At the r2SCAN+rVV10 level, the band of the Si-O stretch of OH bonded to Si (mixed with the bend of OH bonded to Si; motion of the slab's own bonds; 6 modes per cell) at the reacting site before the step Ru(chd)(CO)3 → Ru(chd)(CO)2* + CO (chd = 1,3-cyclohexadiene) on α-cristobalite SiO₂(101) slab bearing 4.9 single silanols (≡Si-OH) per square nanometer of surface (in-plane cell area of 1.6 nm²) (remark: not checked against measurements) shows an infrared band strength per cell for out-of-plane polarisation of 470 km/mol.